Pt4SiSn (R-3m) | r2SCAN | field gradient Vzz (Sn) 20.3 ×10²¹ V/m² | field gradient's asymmetry (Sn) 0.00 | field gradient Vzz (Si) -1.71 ×10²¹ V/m² | field gradient's asymmetry (Si) 0.00
Bi2CoTiO6 (P21/c) | r²SCAN+U | field gradient Vzz (Bi) -13.0 ×10²¹ V/m² | field gradient's asymmetry (Bi) 0.52 | quadrupole coupling size (Bi) 132 MHz | highest NQR line (Bi) 21.6 MHz | field gradient Vzz (Co) 10.4 ×10²¹ V/m² | field gradient's asymmetry (Co) 0.29
F6FeIn (P-31c) | r²SCAN+U | field gradient Vzz (Fe) -1.32 ×10²¹ V/m² | field gradient's asymmetry (Fe) 0.00 | field gradient Vzz (In) -1.68 ×10²¹ V/m² | field gradient's asymmetry (In) 0.00 | quadrupole coupling size (In) 31.4 MHz | highest NQR line (In) 5.24 MHz
LaMgIn4O8 (R3m) | r2SCAN | field gradient Vzz (La) 3.99 ×10²¹ V/m² | field gradient's asymmetry (La) 0.00 | quadrupole coupling size (La) 19.9 MHz | highest NQR line (La) 4.26 MHz | field gradient Vzz (Mg) -0.65 ×10²¹ V/m² | field gradient's asymmetry (Mg) 0.00
BaRhIrB2 (I-4m2) | r2SCAN | field gradient Vzz (Ba) -21.0 ×10²¹ V/m² | field gradient's asymmetry (Ba) 0.00 | quadrupole coupling size (Ba) 120 MHz | highest NQR line (Ba) 59.8 MHz | field gradient Vzz (Rh) 9.79 ×10²¹ V/m² | field gradient's asymmetry (Rh) 0.00
tungsten trioxide (P-421m) | r2SCAN | field gradient Vzz (W) 14.9 ×10²¹ V/m² | field gradient's asymmetry (W) 0.40
β-silver telluride (P21/c) | r2SCAN | field gradient Vzz (Te) 8.30 ×10²¹ V/m² | field gradient's asymmetry (Te) 0.52
AuGe3Pd4Y2 (P-4m2) | r2SCAN | field gradient Vzz (Y) 3.75 ×10²¹ V/m² | field gradient's asymmetry (Y) 0.40
Br6InNaZr (P-31c) | r²SCAN+rVV10 | field gradient Vzz (Br) 14.6 ×10²¹ V/m² | field gradient's asymmetry (Br) 0.38 | quadrupole coupling size (Br) 109 MHz | highest NQR line (Br) 56.0 MHz
Mg9InSn2 (P4/mmm) | r2SCAN | field gradient Vzz (In) -2.04 ×10²¹ V/m² | field gradient's asymmetry (In) 0.00 | quadrupole coupling size (In) 38.1 MHz | highest NQR line (In) 6.35 MHz | field gradient Vzz (Sn) 0.89 ×10²¹ V/m² | field gradient's asymmetry (Sn) 0.00
Ba3MnS6Y (R-3c) | r²SCAN+rVV10 | field gradient Vzz (Ba) 5.89 ×10²¹ V/m² | field gradient's asymmetry (Ba) 0.88 | quadrupole coupling size (Ba) 33.6 MHz | highest NQR line (Ba) 18.8 MHz | field gradient Vzz (Y) -8.59 ×10²¹ V/m² | field gradient's asymmetry (Y) 0.00
AuC2Nb4Zn (P-6m2) | r2SCAN | field gradient Vzz (Zn) -8.71 ×10²¹ V/m² | field gradient's asymmetry (Zn) 0.00 | quadrupole coupling size (Zn) 25.7 MHz | highest NQR line (Zn) 7.71 MHz | field gradient Vzz (C) 0.06 ×10²¹ V/m² | field gradient's asymmetry (C) 0.00